Computed values

[HSE03] AgPt2Zn in I-4m2, tetragonal: calculated energy gap = 0.00 eV
[optB88-vdW] YRhBC in P4/nmm: V/N = 13.3 Å³ per atom
[evGW0@PBEsol] B8 BaO: calculated energy gap = 3.82 eV; vs measured: BaO (cubic, Fm-3m): band gap = 3.8 eV (300 K)
[HSE06] Zr4AuGaN2 in P-6m2: density of states within about 0.2 eV of the Fermi energy = 0.331 states/eV per atom